tetragonal ScTaO₄ (I4₁md); r2SCAN meta-GGA; static relative permittivity: 39.1
triclinic BaGa₂SiS₆ (P1); r2SCAN meta-GGA; static relative permittivity: 12.2